Computed values

Fe<sub>2</sub>Pt<sub>5</sub>Ni [I4/mmm]
functional: DFT (LDA)
net magnetization: 1.08 Bohr magnetons per atom

Mn5Al3 [Im-3m]
functional: LDA (VWN)
net magnetization: 1.34 Bohr magnetons per atom

CsCl-type MnNi, uniaxial strain ε = +1.5% along [001]
functional: DFT-HSE06
net magnetization: 2.50 Bohr magnetons per atom

MnNa<sub>3</sub>H<sub>6</sub> [R-3], biaxially strained by -2.4% in the (11-20) plane
functional: DFT-HSE06
net magnetization: 0.20 Bohr magnetons per atom